{"compound": "Bi2La3Se", "system": "film with its surfaces parallel to the (10-10) planes, slab thickness of about 12 Å, surface indexed in the ordered cell", "method": "LDA", "electronic DOS in a window of about ±0.2 eV centered on the Fermi energy [states/eV per atom]": 0.686}
{"compound": "rhombohedral InTi3S6", "space_group": "R-3, rhombohedral", "method": "PBEsol", "electronic DOS in a window of about ±0.2 eV centered on the Fermi energy [states/eV per atom]": 0.400, "modulus of rigidity (Hill average) [GPa]": 22.70, "E_VRH [GPa]": 52.79, "elastic constant C11 [GPa]": 116.9, "elastic constant C12 [GPa]": 23.88, "elastic constant C13 [GPa]": 5.66}
{"compound": "monoclinic MoTa2Zr2C5", "space_group": "Cm, monoclinic", "system": "point defect P_C (next to 6 Ta), 1-in-15 replacement", "method": "r²SCAN", "substitution energy [eV]": 1.25}
{"compound": "triclinic IrSc5LuO12", "space_group": "P1, triclinic", "method": "HSE06", "enthalpy of formation [eV per atom]": -3.06}
{"compound": "orthorhombic AlWO4", "space_group": "Cmmm, orthorhombic", "system": "point defect Lu_W, 12.5% Lu-doped", "method": "v2-sregTM", "electronic DOS in a window of about ±0.4 eV centered on the Fermi energy [states/eV per atom]": 0.059}
{"compound": "Ti3AlC", "space_group": "Pm-3m", "method": "mBEEF", "electronic DOS in a window of about ±0.4 eV centered on the Fermi energy [states/eV per atom]": 0.644}
{"compound": "(11-20) hexagonal CrMo2VN4 surface", "space_group": "P-6m2, hexagonal", "system": "d_slab = 5.5 Å", "method": "HSE06", "electron work function [eV]": 4.14}
{"compound": "B3PAsSb", "space_group": "Cm", "system": "(010) surface, 5.1 Å film", "method": "r²SCAN", "electron work function [eV]": 5.58}
{"compound": "monoclinic InZr2", "space_group": "C2/m, monoclinic", "method": "HSE06", "electronic DOS in a window of about ±0.2 eV centered on the Fermi energy [states/eV per atom]": 0.442}
{"compound": "cubic UN", "method": "PBEsol+SOC", "electronic DOS in a window of about ±0.4 eV centered on the Fermi energy [states/eV per atom]": 2.046, "maximum local spin moment [μB]": 0.902, "highest atom-resolved orbital moment mL in absolute value [μB]": 0.882, "measured": "ordered moment = 0.75 μB (NaCl type, for U, extrapolated to 0 K, neutron diffraction)"}
{"compound": "3R-NbSe2", "system": "point defect S_Se (site 1 of 2), 1-in-32 replacement", "method": "rVV10", "substitution energy [eV]": -0.61}
{"compound": "CdZn6S7", "space_group": "C2", "system": "neutral S vacancy (site 1 of 4), 28-atom cell, from the pure elements", "method": "HSE06", "remark": "doubtful: it includes the strain energy of another functional's geometry", "defect formation energy [eV]": 3.35}
{"compound": "tetragonal AlInZrHf", "space_group": "P4mm, tetragonal", "system": "point defect Fe_Al, 1-in-8 replacement", "method": "HSE06", "remark": "doubtful", "total magnetization of the cell [μB]": 1.169}
{"compound": "(10-10) rhombohedral BiY4Mg3 surface", "space_group": "R-3m, rhombohedral", "system": "d_slab = 7.7 Å", "method": "r²SCAN", "calculated energy band gap [eV]": 0.00}
{"compound": "tetragonal PtZr2Si2", "space_group": "P4/mbm, tetragonal", "system": "point defect Ir_Pt, 1-in-6 replacement", "method": "r2SCAN+SOC", "electronic DOS in a window of about ±0.4 eV centered on the Fermi energy [states/eV per atom]": 0.407}
{"compound": "AgSc4Mg", "system": "film with its surfaces parallel to the (101) planes, roughly 13 Å in thickness, outermost Sc sites occupied by Zr", "method": "vdW-DF-C09", "electronic DOS in a window of about ±0.2 eV centered on the Fermi energy [states/eV per atom]": 1.449}